First-principles data

Formula  Case  Functional  Remark  ²H quadrupole coupling constant C_Q [MHz]  Electric field gradient asymmetry parameter
amorphous Ga-Zn oxide (Ga:Zn = 1:1)  H atom (neighbours Zn at 1.66 Å (which has 4 O), Ga at 1.76 Å (4 O); nearest O at 2.41 and 2.41 Å) at interstitial H (charge -1; as H on metal; nearest metals Zn at 1.7 Å, Ga at 1.8 Å, Zn at 2.6 Å, Ga at 2.7 Å and Zn at 2.7 Å)  HSE06 on r²SCAN geometries  such values missed their lab check, which had only other elements; a learned potential made the glass; usually not the lowest form at this charge; the sign means little, as η is near 1  0.046  0.95
amorphous indium gallium oxide with an atomic In:Ga ratio of 1:5  H atom (neighbours In at 1.68 Å (which has 4 O), Ga at 2.13 Å (3 O); nearest O at 2.42 and 2.48 Å) at an O vacancy holding one H (charge -1; as H on metal; the missing O was bonded to 1 In and 2 Ga; nearest metals Ga at 1.4 Å, Ga at 1.6 Å, In at 2.4 Å, Ga at 2.9 Å and Ga at 3.4 Å)  r2SCAN  such values missed their lab check, which had only other elements; a learned potential made the glass; metals trap two of the electrons, and in HSE06 such forms are almost never as stable as charge +1  0.074  0.18
amorphous 5:1:3 indium-gallium-zinc oxide  H atom (neighbours In at 1.83 Å (which has 4 O); nearest O at 2.63 and 2.74 Å) at an O vacancy with one H 2.5 Å away (charge -1; as H on metal; the missing O was bonded to 3 In and 1 Zn; the metals nearest to the vacant site are In at 1.6 Å, In at 1.8 Å, Zn at 2.7 Å, In at 2.7 Å and In at 3.3 Å)  r2SCAN  such values missed their lab check, which had only other elements; a learned potential made the glass; metals trap two of the electrons, and in HSE06 such forms are almost never as stable as charge +1  0.041  0.20
melt-quenched amorphous InGaZnO4 (quench rate 3 K/ps)  H atom (of a hydroxyl; nearest O at 0.980 and 2.13 Å; its O has Ga at 1.91 Å (which has 4 O), Ga at 1.93 Å (4 O)) at interstitial H (charge -1; as a hydroxyl; nearest metals Ga at 2.4 Å, Ga at 2.4 Å, Zn at 2.6 Å, Ga at 3.2 Å and Ga at 3.3 Å)  LAK on r²SCAN geometries  such values missed their lab check, which had only other elements; a learned potential made the glass; it may ionize in a larger cell; metals trap two of the electrons, and in HSE06 such forms are almost never as stable as charge +1  0.256  0.11
amorphous Ga2O3  H atom (of a hydroxyl; nearest O at 0.979 and 1.84 Å; its O has Ga at 1.88 Å (which has 4 O), Ga at 1.93 Å (5 O)) at an O vacancy holding two H (charge +2; as one H on metal and a hydroxyl; the missing O was bonded to 3 Ga; nearest metals Ga at 1.9 Å, Ga at 2.3 Å, Ga at 2.5 Å, Ga at 2.7 Å and Ga at 2.9 Å)  LAK on r²SCAN geometries  such values missed their lab check, which had only other elements; a learned potential made the glass  0.246  0.11
amorphous Ga-Zn oxide (Ga:Zn = 2:1)  H atom (of a hydroxyl; nearest O at 0.992 and 1.64 Å; its O has Ga at 1.92 Å (which has 4 O), Zn at 2.04 Å (4 O), Zn at 2.43 Å (5 O)) at interstitial H (charge -1; as a hydroxyl; nearest metals Zn at 2.3 Å, Ga at 2.4 Å, Ga at 2.5 Å, Ga at 2.7 Å and Ga at 2.8 Å)  HSE06 on r²SCAN geometries  such values missed their lab check, which had only other elements; a learned potential made the glass; metals trap two of the electrons; includes a lasting rearrangement of the glass  0.207  0.13
amorphous In-Ga-Zn oxide (In:Ga:Zn = 3:2:1)  H atom (neighbours In at 1.76 Å (which has 4 O), Zn at 2.08 Å (4 O); nearest O at 2.53 and 2.71 Å) at interstitial H (charge -1; as H on metal; nearest metals In at 1.8 Å, Zn at 2.1 Å, Ga at 2.7 Å, Zn at 3.1 Å and Ga at 3.5 Å)  HSE06 on r²SCAN geometries  such values missed their lab check, which had only other elements; a learned potential made the glass; usually not the lowest form at this charge  0.060  0.16
amorphous In-Ga oxide (In:Ga = 1:1)  H atom (neighbours In at 1.85 Å (which has 4 O), Ga at 2.07 Å (4 O); nearest O at 2.63 and 2.65 Å) at an O vacancy holding one H (charge +1; as H on metal; the missing O was bonded to 2 In and 2 Ga; nearest metals Ga at 2.1 Å, In at 2.2 Å, Ga at 2.4 Å, In at 2.9 Å and In at 3.4 Å)  HSE06 on r²SCAN geometries  such values missed their lab check, which had only other elements; a learned potential made the glass; the structure isn't a minimum in HSE06  0.046  0.27
amorphous In-Zn oxide (In:Zn = 2:1)  H atom (neighbours In at 1.85 Å (which has 4 O), In at 1.89 Å (5 O); nearest O at 2.62 and 2.68 Å; H at 2.26 Å) at an O vacancy holding two H (charge 0; as two H on metals; the missing O was bonded to 2 In and 2 Zn; nearest metals Zn at 2.1 Å, In at 2.3 Å, In at 2.5 Å, In at 3.0 Å and Zn at 3.3 Å)  r2SCAN  such values missed their lab check, which had only other elements; a learned potential made the glass; includes a lasting rearrangement of the glass  0.053  0.52
amorphous In-Ga-Zn oxide (In:Ga:Zn = 2:1:3)  H atom (neighbours Ga at 1.61 Å (which has 3 O), In at 2.07 Å (4 O); nearest O at 2.63 and 2.65 Å) at interstitial H (charge -1; as H on metal; nearest metals Ga at 1.6 Å, In at 2.1 Å, In at 2.9 Å, Zn at 3.4 Å and Ga at 3.7 Å)  HSE06 on r²SCAN geometries  such values missed their lab check, which had only other elements; a learned potential made the glass; usually not the lowest form at this charge; includes a lasting rearrangement of the glass  0.072  0.24
amorphous indium zinc oxide with an atomic In:Zn ratio of 1:2  H atom (neighbours Zn at 1.78 Å (which has 4 O), In at 1.86 Å (4 O), In at 2.33 Å (5 O); nearest O at 2.43 and 2.45 Å) at an O vacancy with one H 2.9 Å away (charge -1; as H on metal; the missing O was bonded to 1 In and 3 Zn; the metals nearest to the vacant site are Zn at 1.5 Å, Zn at 1.6 Å, Zn at 1.9 Å, In at 2.7 Å and In at 2.9 Å)  r2SCAN  such values missed their lab check, which had only other elements; a learned potential made the glass; metals trap two of the electrons, and in HSE06 such forms are almost never as stable as charge +1  -0.040  0.53
amorphous 2:3:1 indium-gallium-zinc oxide  H atom (of a hydroxyl; nearest O at 0.980 and 1.84 Å; its O has Zn at 1.88 Å (which has 4 O), In at 2.11 Å (6 O)) at interstitial H (charge -1; as a hydroxyl; nearest metals Zn at 2.3 Å, Ga at 2.5 Å, In at 2.7 Å, In at 3.0 Å and Ga at 3.1 Å)  LAK on r²SCAN geometries  such values missed their lab check, which had only other elements; a learned potential made the glass; it may ionize in a larger cell; metals trap two of the electrons, and in HSE06 such forms are almost never as stable as charge +1; includes a lasting rearrangement of the glass  0.245  0.07
amorphous 1:3:6 indium-gallium-zinc oxide  H atom (neighbours Zn at 1.57 Å (which has 3 O), Zn at 1.84 Å (4 O); nearest O at 2.30 and 2.60 Å) at interstitial H (charge -1; as H on metal; nearest metals Zn at 1.6 Å, Zn at 1.8 Å, Zn at 2.6 Å, Ga at 2.9 Å and Ga at 3.4 Å)  r2SCAN  such values missed their lab check, which had only other elements; a learned potential made the glass; usually not the lowest form at this charge; includes a lasting rearrangement of the glass  0.057  0.58
amorphous gallium zinc oxide with an atomic Ga:Zn ratio of 1:2  H atom (neighbours Zn at 1.61 Å (which has 3 O), Zn at 1.62 Å (3 O); nearest O at 2.69 and 2.83 Å) at interstitial H (charge -1; as H on metal; nearest metals Zn at 1.6 Å, Zn at 1.6 Å, Ga at 3.0 Å, Zn at 3.5 Å and Zn at 3.6 Å)  HSE06 on r²SCAN geometries  such values missed their lab check, which had only other elements; a learned potential made the glass; usually not the lowest form at this charge; includes a lasting rearrangement of the glass  0.085  0.33
amorphous In-Ga-Zn oxide (In:Ga:Zn = 2:1:2)  H atom (neighbours Zn at 1.70 Å (which has 3 O), Zn at 1.75 Å (3 O); nearest O at 2.68 and 3.06 Å) at an O vacancy holding one H (charge +1; as H on metal; the missing O was bonded to 1 In and 3 Zn; nearest metals Zn at 1.9 Å, Zn at 2.3 Å, Zn at 2.5 Å, In at 2.8 Å and Zn at 3.8 Å)  LAK on r²SCAN geometries  such values missed their lab check, which had only other elements; a learned potential made the glass  -0.038  0.47
amorphous In-Ga oxide (In:Ga = 2:1)  H atom (neighbours Ga at 1.55 Å (which has 4 O); nearest O at 2.56 and 2.61 Å) at an O vacancy holding one H (charge -1; as H on metal; the missing O was bonded to 1 In and 2 Ga; nearest metals Ga at 1.7 Å, Ga at 1.9 Å, In at 1.9 Å, In at 3.2 Å and In at 3.3 Å)  r2SCAN  such values missed their lab check, which had only other elements; a learned potential made the glass; it may ionize in a larger cell; metals trap two of the electrons, and in HSE06 such forms are almost never as stable as charge +1  0.075  0.08
amorphous 3:1:2 indium-gallium-zinc oxide  H atom (neighbours Ga at 1.64 Å (which has 4 O), In at 2.16 Å (5 O); nearest O at 2.42 and 2.56 Å) at an O vacancy with one H 2.0 Å away (charge -1; as H on metal; the missing O was bonded to 3 In; the metals nearest to the vacant site are In at 1.7 Å, In at 1.7 Å, In at 2.2 Å, Ga at 3.6 Å and Ga at 3.6 Å)  LAK on r²SCAN geometries  such values missed their lab check, which had only other elements; a learned potential made the glass; metals trap two of the electrons, and in HSE06 such forms are almost never as stable as charge +1  0.058  0.34
amorphous 1:4:1 indium-gallium-zinc oxide  H atom (neighbours Zn at 1.65 Å (which has 4 O), Zn at 1.69 Å (3 O); nearest O at 2.41 and 2.65 Å) at interstitial H (charge -1; as H on metal; nearest metals Zn at 1.7 Å, Zn at 1.7 Å, Ga at 2.6 Å, Ga at 3.1 Å and In at 3.3 Å)  LAK on r²SCAN geometries  such values missed their lab check, which had only other elements; a learned potential made the glass; usually not the lowest form at this charge; the sign means little, as η is near 1  -0.044  0.97
amorphous gallium zinc oxide with an atomic Ga:Zn ratio of 1:5  H atom (neighbours Ga at 1.67 Å (which has 3 O), Zn at 1.93 Å (3 O), Zn at 2.12 Å (3 O); nearest O at 2.81 and 2.82 Å) at an O vacancy holding one H (charge +1; as H on metal; the missing O was bonded to 1 Ga and 2 Zn; nearest metals Ga at 1.7 Å, Zn at 1.9 Å, Zn at 2.1 Å, Ga at 3.2 Å and Zn at 3.2 Å)  r2SCAN  such values missed their lab check, which had only other elements; a learned potential made the glass  0.059  0.39
amorphous gallium zinc oxide with an atomic Ga:Zn ratio of 5:1  H atom (neighbours Zn at 1.71 Å (which has 4 O), Ga at 1.74 Å (4 O); nearest O at 2.37 and 2.50 Å) at interstitial H (charge -1; as H on metal; nearest metals Zn at 1.7 Å, Ga at 1.7 Å, Zn at 2.5 Å, Ga at 2.9 Å and Ga at 3.1 Å)  LAK on r²SCAN geometries  such values missed their lab check, which had only other elements; a learned potential made the glass; usually not the lowest form at this charge; the sign means little, as η is near 1  0.045  0.90
amorphous 4:1:1 indium-gallium-zinc oxide  H atom (of a hydroxyl; nearest O at 0.978 and 2.15 Å; its O has In at 2.15 Å (which has 6 O), In at 2.16 Å (5 O)) at interstitial H (charge -1; as a hydroxyl; nearest metals In at 2.6 Å, In at 2.7 Å, In at 2.8 Å, Zn at 3.2 Å and In at 3.2 Å)  HSE06 on r²SCAN geometries  such values missed their lab check, which had only other elements; a learned potential made the glass; it may ionize in a larger cell; metals trap two of the electrons, and in HSE06 such forms are almost never as stable as charge +1  0.261  0.04
amorphous indium gallium oxide with an atomic In:Ga ratio of 3:1  H atom (neighbours Ga at 1.73 Å (which has 4 O), In at 2.25 Å (5 O); nearest O at 2.45 and 2.58 Å) at interstitial H (charge -1; as H on metal; nearest metals Ga at 1.7 Å, In at 2.3 Å, Ga at 2.9 Å, Ga at 3.2 Å and In at 3.3 Å)  r2SCAN  such values missed their lab check, which had only other elements; a learned potential made the glass; usually not the lowest form at this charge  0.053  0.09
amorphous 1:3:2 indium-gallium-zinc oxide  H atom (of a hydroxyl; nearest O at 0.997 and 1.67 Å; its O has Ga at 1.91 Å (which has 4 O), Ga at 1.94 Å (5 O)) at interstitial H (charge +1; as a hydroxyl; nearest metals Ga at 2.4 Å, Ga at 2.5 Å, Ga at 2.5 Å, Zn at 2.6 Å and In at 3.1 Å)  r2SCAN  such values missed their lab check, which had only other elements; a learned potential made the glass  0.197  0.07
amorphous indium zinc oxide with an atomic In:Zn ratio of 1:1  H atom (of a hydroxyl; nearest O at 0.978 and 1.99 Å; its O has Zn at 2.01 Å (which has 4 O), Zn at 2.07 Å (5 O), In at 2.48 Å (5 O)) at interstitial H (charge -1; as a hydroxyl; nearest metals Zn at 2.4 Å, Zn at 2.5 Å, Zn at 2.8 Å, Zn at 2.8 Å and Zn at 2.8 Å)  HSE06 on r²SCAN geometries  such values missed their lab check, which had only other elements; a learned potential made the glass; it may ionize in a larger cell; metals trap two of the electrons, and in HSE06 such forms are almost never as stable as charge +1  0.260  0.01